Computed values

Q: What does PBE with spin-orbit coupling in second variation give for VReCl6 (space group P312)?
A: The PBE magnetic anisotropy constant K is -7.31 MJ/m³, the E_MCA per magnetic atom from DFT-PBE is -4.524 meV and the orbital part of the moment on the most strongly magnetic atom with the Perdew-Burke-Ernzerhof functional is -0.075 Bohr magnetons.

Task: estimate the PBE with spin-orbit coupling in second variation result for AsBi4FeNa4 (space group I4/mmm).
Answer: PBE magnetic anisotropy constant K 0.38 MJ/m³, E_MCA per magnetic atom from DFT-PBE 0.638 meV and orbital part of the moment on the most strongly magnetic atom with the Perdew-Burke-Ernzerhof functional 0.050 Bohr magnetons

Q: What does PBE with spin-orbit coupling in second variation give for Mn5Rh7Te2 (space group R-3m)?
A: The PBE magnetic anisotropy constant K is 1.23 MJ/m³, the E_MCA per magnetic atom from DFT-PBE is 0.135 meV and the orbital part of the moment on the most strongly magnetic atom with the Perdew-Burke-Ernzerhof functional is 0.015 Bohr magnetons.

Task: estimate the PBE with spin-orbit coupling in second variation result for FeNi2Ir (space group P4/mmm).
Answer: PBE magnetic anisotropy constant K 4.64 MJ/m³, E_MCA per magnetic atom from DFT-PBE 0.353 meV and orbital part of the moment on the most strongly magnetic atom with the Perdew-Burke-Ernzerhof functional 0.115 Bohr magnetons